Simulation summary

crystal & space group & system & theory & work function [eV] \\
\hline
AuAsTe(100) surface & C2/m, monoclinic & 11.8 Å film & MS0 & 4.68 \\
Sc2InN & Cmcm & (001) surface, 11.2 Å film & r2SCAN & 3.33 \\
Hf3Ir2RhAl3 & P-62m & (10-10) surface, 6.2 Å film & LDA & 3.65 \\
SrAgCu & P-6m2 & (11-20) surface, 13.4 Å film & r2SCAN & 3.15 \\